Q: What does r2SCAN meta-GGA give for Sr2GaNbO6 in C2/m (at 300 K)?
A: The phonon frequency below which 50% of the heat is carried for a grain size of 100 nm is 156 1/cm and the phonon frequency below which 90% of the heat is carried for a grain size of 100 nm is 356 1/cm.

Q: What does r2SCAN meta-GGA give for Ba2V2O7 in P-1 (at 600 K)?
A: The phonon frequency below which 50% of the heat is carried for a grain size of 100 nm is 42 1/cm and the phonon frequency below which 90% of the heat is carried for a grain size of 100 nm is 130 1/cm.

Task: estimate the r2SCAN+rVV10 result for CsYZnSe3 in Cmcm (at 600 K).
Answer: phonon frequency below which 50% of the heat is carried for a grain size of 100 nm 52 1/cm and phonon frequency below which 90% of the heat is carried for a grain size of 100 nm 153 1/cm

Task: estimate the r2SCAN meta-GGA result for 2-MnP4 (at 300 K).
Answer: phonon frequency below which 50% of the heat is carried for a grain size of 100 nm 187 1/cm and phonon frequency below which 90% of the heat is carried for a grain size of 100 nm 302 1/cm

Q: What does r2SCAN meta-GGA give for Mn2CrGeS6 in R3 (at 600 K)?
A: The phonon frequency below which 50% of the heat is carried for a grain size of 100 nm is 65 1/cm and the phonon frequency below which 90% of the heat is carried for a grain size of 100 nm is 157 1/cm.

Task: estimate the r2SCAN meta-GGA result for LiCdBO3 in P-6 (at 300 K).
Answer: phonon frequency below which 50% of the heat is carried for a grain size of 100 nm 66 1/cm and phonon frequency below which 90% of the heat is carried for a grain size of 100 nm 241 1/cm

Q: What does r2SCAN meta-GGA give for genthelvite (Zn4Be3Si3O12S) (at 600 K)?
A: The phonon frequency below which 50% of the heat is carried for a grain size of 100 nm is 72 1/cm and the phonon frequency below which 90% of the heat is carried for a grain size of 100 nm is 158 1/cm.

Task: estimate the r2SCAN meta-GGA result for weberite-type Gd3NbO7 in C2221 (at 300 K).
Answer: phonon frequency below which 50% of the heat is carried for a grain size of 100 nm 64 1/cm and phonon frequency below which 90% of the heat is carried for a grain size of 100 nm 294 1/cm